Calculated properties

MoW2Ge3Si3 (Amm2) | r2SCAN+rVV10 | density of states within about 0.4 eV of the Fermi level 0.147 states/eV per atom | energy of mixing from WGeSi and MoGeSi in the Fmm2 structure -1.530 meV/atom